Calculated properties

In3Te (P4/mmm), (110) surface, 11.1 Å film; DFT (PBEsol) (remark: doubtful); average DOS within approximately ±0.2 eV of the Fermi level 0.369 states/eV per atom
MnAuZn$_{2}$ intermetallic (I$\bar{4}$m2, no. 119); vdW-DF2; average DOS within approximately ±0.2 eV of the Fermi level 0.375 states/eV per atom; mean carrier speed at the Fermi energy 6.909 10⁵ m/s; spin polarization P close to the Fermi level -20.06 %; largest single-site spin moment (m$_{max}$) 3.595 μ_B
Pt$_{3}$AuZn$_{2}$ intermetallic (P4/mmm, no. 123), (110) surface, 6.0 Å slab; DFT (PBEsol) (remark: doubtful); average DOS within approximately ±0.2 eV of the Fermi level 0.384 states/eV per atom
CaAu$_{3}$Zn$_{3}$ intermetallic (P6$_{3}$/m, no. 176), (0001) surface, 4.2 Å slab; r2SCAN meta-GGA (remark: doubtful); average DOS within approximately ±0.2 eV of the Fermi level 0.219 states/eV per atom
scandium tin oxide Sc$_{2}$SnO$_{2}$ (I4/mmm, no. 139), (100) surface, 3.6 Å slab; DFT-LDA; average DOS within approximately ±0.2 eV of the Fermi level 0.809 states/eV per atom
MgAg2Cu (I-4m2), (100) surface, 7.9 Å film; v2-sregTM; average DOS within approximately ±0.2 eV of the Fermi level 0.319 states/eV per atom
(10$\bar{1}$0)-oriented ReB2-type RuB$_{2}$ surface (P6$_{3}$/mmc, no. 194), 10.0 Å slab; HSE06 hybrid DFT (remark: doubtful); average DOS within approximately ±0.2 eV of the Fermi level 0.172 states/eV per atom
Ti$_{5}$Mo intermetallic (P$\bar{1}$, no. 2), (001) surface, 19.8 Å slab; r2SCAN meta-GGA; average DOS within approximately ±0.2 eV of the Fermi level 1.322 states/eV per atom
TiPdZn$_{2}$ intermetallic (F$\bar{4}$3m, no. 216), (110) surface, 4.3 Å slab; optB88-vdW (remark: doubtful); average DOS within approximately ±0.2 eV of the Fermi level 1.015 states/eV per atom
Hf$_{3}$MoRu$_{2}$ intermetallic, (110)-oriented film, around 11 angstroms thick, outermost ruthenium swapped out for cobalt; HSE06 hybrid DFT; average DOS within approximately ±0.2 eV of the Fermi level 0.656 states/eV per atom
(110)-oriented B2 VRu surface, 12.6 Å slab; SOGGA; average DOS within approximately ±0.2 eV of the Fermi level 1.333 states/eV per atom
Y$_{2}$Au$_{2}$Bi intermetallic (P4/mbm, no. 127), (100) surface, 7.9 Å slab; MS-PBEl; average DOS within approximately ±0.2 eV of the Fermi level 0.733 states/eV per atom
RhCoCu2Al6 (P3m1), (11-20) surface, 8.1 Å film; vdW-DF (remark: doubtful); average DOS within approximately ±0.2 eV of the Fermi level 0.460 states/eV per atom
WSi (P4/nmm), (100) surface, 11.0 Å film; HSE06 hybrid DFT; average DOS within approximately ±0.2 eV of the Fermi level 0.385 states/eV per atom
(11$\bar{2}$0)-oriented Ti$_{4}$AuAsN$_{2}$ surface (P$\bar{6}$m2, no. 187), 4.6 Å slab; HSE06 hybrid DFT; average DOS within approximately ±0.2 eV of the Fermi level 0.353 states/eV per atom
LaCo$_{2}$ intermetallic (P6/mmm, no. 191); HSE06 hybrid DFT (remark: doubtful: the cells may be in different spin or electronic states, so their differences needn't come from the stated change); average DOS within approximately ±0.2 eV of the Fermi level 0.461 states/eV per atom; spin polarization P close to the Fermi level -22.43 %; largest single-site spin moment (m$_{max}$) 1.839 μ_B
Ca$_{3}$Mg$_{2}$Al intermetallic (P4/mmm, no. 123), (110) surface, 5.4 Å slab; HSE06 hybrid DFT; average DOS within approximately ±0.2 eV of the Fermi level 0.702 states/eV per atom
V6Au (R-3), (10-10) surface, 12.9 Å film; DFT (PBEsol); average DOS within approximately ±0.2 eV of the Fermi level 1.091 states/eV per atom
TaNb$_{2}$Al intermetallic (P4/mmm, no. 123), (110) surface, 7.2 Å slab; HSE06 hybrid DFT; average DOS within approximately ±0.2 eV of the Fermi level 0.837 states/eV per atom
YAg$_{8}$ intermetallic (I4/mmm, no. 139), (110) surface, 12.4 Å slab; rev-vdW-DF2; average DOS within approximately ±0.2 eV of the Fermi level 0.468 states/eV per atom
NbMoRuC (P-6m2); vdW-DF3-opt1; average DOS within approximately ±0.2 eV of the Fermi level 0.618 states/eV per atom
AgP2F12 (P-1), sheet, 1 layer; vdW-DF3-opt2 (remark: doubtful: the average over energy may be far from the value at the Fermi level itself, and can even change the other way); average DOS within approximately ±0.2 eV of the Fermi level 0.368 states/eV per atom
SrLaGa$_{2}$ intermetallic (P2$_{1}$/m, no. 11), (010) surface, 4.3 Å slab; r2SCAN meta-GGA (remark: doubtful); average DOS within approximately ±0.2 eV of the Fermi level 0.653 states/eV per atom
Mg$_{3}$RuPd$_{2}$Sn$_{3}$ intermetallic (P$\bar{6}$2m, no. 189), (10$\bar{1}$0) surface, 13.1 Å slab; r2SCAN meta-GGA; average DOS within approximately ±0.2 eV of the Fermi level 0.532 states/eV per atom
Pd$_{3}$Al intermetallic (I4/mcm, no. 140); r2SCAN-L; average DOS within approximately ±0.2 eV of the Fermi level 0.494 states/eV per atom
Sr$_{2}$IrZn intermetallic (R3m, no. 160), (11$\bar{2}$0) surface, 6.5 Å slab; HSE06 hybrid DFT; average DOS within approximately ±0.2 eV of the Fermi level 0.619 states/eV per atom
Hf2TaS4Se2 (C2/m), sheet, 1 layer; r2SCAN+SOC; average DOS within approximately ±0.2 eV of the Fermi level 0.338 states/eV per atom
Ti4Mo3 (R-3m), (0001) surface, 12.8 Å film; WC; average DOS within approximately ±0.2 eV of the Fermi level 1.487 states/eV per atom
VPd5 (Cmmm), (010) surface, 17.1 Å film; DFT (PBEsol); average DOS within approximately ±0.2 eV of the Fermi level 1.007 states/eV per atom; spin polarization P close to the Fermi level 26.39 %; largest single-site spin moment (m$_{max}$) 0.580 μ_B
calcium scandium selenide CaScSe$_{2}$ (R$\bar{3}$m, no. 166), (10$\bar{1}$0) surface, 6.8 Å slab; SOGGA; average DOS within approximately ±0.2 eV of the Fermi level 0.782 states/eV per atom
YPd$_{5}$Al$_{2}$ intermetallic (I4/mmm, no. 139); HSE06 hybrid DFT; average DOS within approximately ±0.2 eV of the Fermi level 0.216 states/eV per atom
rhodium nickel germanide Rh$_{4}$Ni$_{3}$Ge (I4/mmm, no. 139), (100) surface, 7.6 Å slab; HSE03; average DOS within approximately ±0.2 eV of the Fermi level 0.358 states/eV per atom; spin polarization P close to the Fermi level -23.68 %; largest single-site spin moment (m$_{max}$) 1.361 μ_B